Simulation summary

ScZn2Te3H [P-6m2, hexagonal] | PET-MAD-S 1.6 (machine-learned potential) | incompressibility: 63 GPa
CoAg2Al [P3m1, trigonal] | r²SCAN (remark: doubtful) | magnetic moment per atom: 0.3 μB/atom
WTiAl10 [P312, trigonal], under uniaxial strain of -2% in the [0001] direction | EAM (force field) | volume: 17 Å3/atom
ordered In0.5Ga0.5S [R3m, rhombohedral] | vdW-DF-cx (remark: without LO-TO splitting) | highest-frequency Γ mode without LO–TO splitting: 327 cm-1
PdNiGeSi [Pm, monoclinic], under biaxial strain of +4.5% in the (001) plane | SevenNet-0 (machine-learned potential) (remark: doubtful: it relaxed to a cell whose proportions differ from the given one's by over 8%) | E_strain: 19.40 meV atom⁻¹ | mean in-plane stress σ∥ (positive = tensile): 4.545 GPa
zinc blende Si0.5Ge0.5 | r²SCAN | energy difference ΔE with respect to the P3m1 phase: -5.76 meV atom⁻¹
SbNbTe4 [P-6m2, hexagonal], under uniaxial strain of +1.2% in the [1-100] direction | PBE+D3(BJ) | average DOS within approximately ±0.2 eV of the Fermi level: 0.881 states/eV per atom | E_strain: 0.292 meV atom⁻¹ | uniaxial stress (+ tensile, − compressive): 0.407 GPa
Cd3HgSe4 [P-43m] | RPBE+D3 | calculated Eg^dir: 0.279 eV
As2SeS2, sheet, biaxial in-plane strain ε = +2% | PET-OMat-S (machine-learned potential) | E_strain: 2.499 meV atom⁻¹ | average in-plane stress σ2D (+ tensile, − compressive): 0.362 N/m
Al3C2Si [P6_3/mmc, hexagonal] | GGA-PBEsol | elastic stiffness coefficient c33: 228.6 GPa | elastic stiffness coefficient c44: 41.54 GPa
ordered Hg0.5Zn0.5Te [R3m, rhombohedral], under biaxial strain of +1% in the (0001) plane | GGA-PBEsol | relative change in the (0001) interplanar spacing: -0.730 %
CdSnSi2O7 [C2, monoclinic] | PBE0@PBE | calculated Eg^dir: 5.315 eV